DFT results

Formula, System, Functional, Remark, Intensity-weighted band center in the harmonic approximation [cm^-1]
OH-terminated α-cristobalite SiO2(101) with 4.9 single Si-OH groups per nm², "band of the rock of CH3 bonded to Si (mixed with the bend of OH bonded to Si; the highest in wavenumber of 3 such; 4 modes per cell) at the reacting site after the step O-H* + SiMe3(NMe2) → O-SiMe3* + HNMe2, in-plane cell area of 1.6 nm²", rev-vdW-DF2, such values missed their lab check in r2SCAN+rVV10; the product may have lower forms, 853